At the HSE06 level, the Al(Hf)-Ta(Hf) complex in monoclinic hafnia (P21/c) (charge +1, spin 1/2, about C1 symmetry, nucleus: O with 1 Al at 2.08 Å and 2 Hf at 2.28 to 2.31 Å, with the most spin) (remark: a lower, rearranged state exists) shows a ¹⁷O isotropic hyperfine coupling constant of -50.6 MHz, an A_dip(¹⁷O) (A∥ = A_iso + 2A_dip) of -128 MHz, a nuclear quadrupole coupling constant of ¹⁷O of -14.3 MHz, a ηQ of 0.24, a spin density integrated over the atom's Voronoi cell of 0.873 electrons and a s-orbital spin population in the atom's PAW sphere of 0.013 electrons.